Q: What does r²SCAN+rVV10 give for one Bi atom on free-standing monolayer 1H-MoTe2 with two Te vacancies, one in each face and as close as they can be (remark: not checked against measurements; leaving the opening costs more)?
A: The activation energy for penetration of the sheet from the site where it lands is 0.68 eV.

Q: What does LDA give for polar orthorhombic (Pca21) ZrO2 with Sb on 18.8% of the cation sites and compensating vacancies on 4.69% of the O sites (stress-free, one quasi-random Zr26Sb6O61 cell) (remark: not checked against measurements)?
A: The a-axis lattice parameter is 5.281 angstrom, the lattice parameter b is 5.056 angstrom and the c is 5.086 angstrom.

Task: estimate the r²SCAN+rVV10 result for Ru(EtCp)2 adsorbed on fluorinated α-Al2O3(0001), with 15.3 bridging F per nm² (associative (non-dissociative) adsorption at 0.73 nm⁻²).
Answer: net atoms-in-molecules (Bader) charge on the adsorbate 0.03 e and vacuum level shift upon adsorption 0.05 eV

Q: What does rev-vdW-DF2 give for WF6 adsorbed on Ir(111), with a quarter layer of O in fcc hollows (2×2) (coverage 0.98 per nm², intact) (remark: not checked against measurements; partly dissociated, with a bond stretched by over 18%; a bond of the surface opens)?
A: The E<sub>slab</sub>+ads − E<sub>slab</sub> − E<sub>ads</sub>,free is -0.53 eV.